DFT results

r²SCAN run on Ge vacancy near the interface of pseudomorphic Si on Si0.75Ge0.25(001), 2.1 Å into the Si0.75Ge0.25 from interface 1, at a site bonded to 4 Si (remark: one site in one model; a nearby site is lower; a lower state of another sort isn't counted; the same calculation in HSE06 missed its lab check) finished: transition level above valence band of Si0.75Ge0.25 (0/-1) = 0.30 eV, transition level above valence band of Si0.75Ge0.25 (-1/-2) = 0.43 eV
TASK run on N on Si's site with added H near the interface of SiO2 on Si0.75Ge0.25(001) strained to Si, 3.8 Å into the Si0.75Ge0.25 from interface 1 (remark: one site in one model; one charge is only metastable; the passivant doesn't stay bonded at the defect; the same calculation in HSE06 missed its lab check) finished: transition level above valence band of Si0.75Ge0.25 (0/-1) = 0.96 eV
HSE06 run on an O vacancy near the interface of HfO2/SiO2 on Si0.75Ge0.25(001) strained to Si, 2.5 Å into the amorphous SiO2 from interface 1, the upper (001) face of Si0.75Ge0.25 against SiO2, at a site bonded to 2 Si (remark: one site in one model; one charge is only metastable; this method missed its lab check) finished: transition level above valence band of Si0.75Ge0.25 (+2/0) = -1.25 eV, transition level below conduction band of Si0.75Ge0.25 (+2/0) = 2.16 eV, transition level above valence band of amorphous SiO2 (+2/0) = 2.78 eV, transition level below conduction band of amorphous SiO2 (+2/0) = 4.69 eV, transition level above valence band of amorphous HfO2 (+2/0) = 2.20 eV, transition level below conduction band of amorphous HfO2 (+2/0) = 3.35 eV